Computed values

| Crystal | Symmetry | Method | Resistivity times mean free path, ρλ (in the basal plane) [10⁻¹⁶ Ω m²] | Resistivity times mean free path, ρλ (along c) [10⁻¹⁶ Ω m²] |
|---|---|---|---|---|
| ScHfCu2 | I4/mmm | DFT-r2SCAN | 10.39 | 10.21 |